Calculated properties

Formula	Symmetry	Theory	Volume at 300 K with vibrations by PBEsol [Å³ per atom]
La2Pt3Ge5	Ibam	PBEsol, at 300 K with vibrations	19.40